| Crystal | Symmetry | Theory | Remark | Enthalpy of mixing ΔH_mix from the F-43m end members InAs and InP [meV/atom] |
|---|---|---|---|---|
| tetragonal ordered InAs0.5P0.5 | P-4m2 | WC | doubtful: it includes the strain energy of another functional's geometry | 6.486 |